Calculated properties

near-interface Mg_Al in an a-Al2O3/a-InGa3Zn2O8 stack, at a depth of 0.0 Å in amorphous InGa3Zn2O8 from interface 1, 5-fold coordinated by O; r2SCAN meta-GGA (remark: one site in one model; one charge is only metastable; the glass itself may hold the carrier; involves a charge at which the stack's own anions bond to each other; the same calculation in HSE06 missed its lab check); +1/-1 trap level above the valence band edge of amorphous InGa3Zn2O8: -0.04 eV
interstitial O near the interface of amorphous HfO2 on amorphous InGa3Zn2O8, 3.4 Å into the amorphous HfO2 from interface 2, bonded to 2 Hf + 1 O at charge +2, bonded to 3 Hf at charge -2; r2SCAN meta-GGA (remark: one site in one model; a metastable level in HSE06; the glass itself may hold the carrier; includes a wider rearrangement of the stack; not converged with the cell's size; the same calculation in HSE06 missed its lab check); +1/0 trap level above the valence band edge of amorphous InGa3Zn2O8: 0.50 eV